Simulation summary

gas-phase reaction [RhCl(CO)2]2 → 2 RhCl(CO)2 by ωB97M(2)//PBE0-D3(BJ) (remark: not checked against measurements) → enthalpy of dissociation at 298 K 274.9 kJ mol⁻¹